Formula, Symmetry, System, Method, Remark, Result
the aqueous reaction H3PO4 + Si(OH)3(OAl(OH)2(H2O)) → P(O)(OH)2(OAl(OH)2(H2O)) + Si(OH)4, -, "undissociated molecules at 1 mol/L in pure water, no explicit solvent", r2SCAN-D4/SMD//B3LYP-D4, checked against only a few measurements, Gibbs energy of reaction at 25 °C -21.8 kJ/mol
TiCp(OMe)3 adsorbed on α-cristobalite SiO2(101) with 4.9 single silanols per nm², -, "coverage 0.61 per nm², intact", RPBE-D3//r2SCAN+rVV10, the same calculation in r2SCAN+rVV10 missed its lab check, adsorption energy (negative if bound) -1.12 eV
"a-InGaZnO4 (low density, 5.24 g/cc)", -, "O atom (bonded to 1 In and 2 Ga; 3.22 Å from the defect) at an O vacancy holding one H (charge -1; as H on metal; the missing O was bonded to 1 In, 1 Ga and 1 Zn; nearest metals Zn at 1.6 Å, Ga at 2.1 Å, In at 2.7 Å, In at 3.6 Å and In at 3.7 Å)", DFT-r2SCAN, "not checked against measurements; a learned potential made the glass; metals trap two of the electrons, and in HSE06 such forms are almost never as stable as charge +1; includes a lasting rearrangement of the glass; without the cell's charged background, about 0.2 eV higher per unit of positive charge; with the core hole its sign may differ", initial-state O 1s binding-energy shift (relative to its element's mean in the defect-free film) -0.41 eV; initial-state O 1s binding-energy shift (relative to the same atom without the defect) -0.58 eV
alpha-Al2O3, -, "vacancy–N complex (V_O–N_O), charge +2, spin 1/2, about C1 symmetry", r2SCAN on HSE06 geometries, -, net spin on all the Al atoms 0.01 electrons; net spin on all the N atoms 0.80 electrons; net spin on all the O atoms 0.18 electrons
Li2PdGa, "F-43m, No. 216", "(111) top surface, current along [10-1], single crystal with fully diffuse surfaces", r2SCAN + a Boltzmann size-effect model, not checked against measurements; its bulk resistivity comes from a calculation that missed its lab check, square-wire resistivity at 295 K (5 nm wide) 25.1 μΩ cm; square-wire resistivity at 295 K (10 nm wide) 16.7 μΩ cm; square-wire resistivity at 295 K (20 nm wide) 12.5 μΩ cm
Ru(0001)-(2×2) with 0.25 ML of O in hcp sites, -, "surface Ru atom (bonded to 9 Ru, and to Br of the adsorbate; 1.2 Å below the adsorbate-free surface's top heavy atom) beside reacted Br2 (split into 2 × Br (on Ru)), coverage 0.99 per nm²", r2SCAN on r2SCAN+rVV10 geometries, other products may be lower, "Bader charge of Ru (ground state) 0.08 e; Bader charge of Ru (with the core hole, counting its charge) -0.22 e"
A-type La2O3, -, "C incorporated on the La sublattice (C_La), in its lowest form at each charge", DD-r2SCAN, not checked against measurements, "lowest principal value of the elastic dipole (positive if it expands the crystal) (charge +1, Fermi level at the valence band top) -6.0 eV; middle principal value of the elastic dipole (positive if it expands the crystal) (charge +1, Fermi level at the valence band top) -6.0 eV; highest principal value of the elastic dipole (positive if it expands the crystal) (charge +1, Fermi level at the valence band top) 6.9 eV"
cubic GaAs, -, "missing Ga atom (V_Ga), charge -3, atom: Ga with 4 As at 2.42 to 2.49 Å, 3.9 Å from the defect", HSE06 ΔSCF on r2SCAN geometries, "such values missed their lab check, which had only other elements; one k-point can split like atoms by about 0.3 eV", core-level Ga 2p binding-energy shift (relative to the perfect crystal) -0.84 eV
rhombohedral GeTe, -, "Au incorporated on the Ge sublattice (Au_Ge), with chemical potentials relative to the elements of 0 eV for Au and 0 eV for Ge", r2SCAN+rVV10 with HSE06 band edges + a hydrogenic model with r2SCAN's band mass, not checked against measurements, formation energy with Fermi level at valence band top (charge 0) 0.42 eV
polar orthorhombic (Pca21) Hf0.25Zr0.75O2 with uncompensated vacancies on 4.69% of the O sites, -, "stress-free, one quasi-random Zr24Hf8O61 cell", r2SCAN+rVV10, -, mean Born effective charge of Hf 5.41 e; mean Born effective charge of Zr 5.14 e; mean Born effective charge of O -2.73 e
gas-phase dissociative ionization e⁻ + Ir(acac)2 → Ir(acac) + acac⁺ (rearranged) + 2 e⁻, -, acac: acetylacetonato, ωB97M-V//ωB97X-D3(BJ), not checked against measurements, thermochemical threshold energy at 0 K 13.33 eV
YB12, "Fm-3m, No. 225", r2SCAN structure, LAK, -, mean Fermi velocity 11.1 ×10⁵ m/s